Calculations on cubic tricesium hexafluoroaluminate (space group Fm-3m, No. 225) (+2% strain along [111], no Poisson relaxation) with DFT-PBEsol yield a mean nearest-neighbour distance of 2.218 Å, a distance from cesium to the closest atom in its first coordination shell of 2.810 Å and a maximum distance from Cs to its first-shell neighbors of 3.409 Å.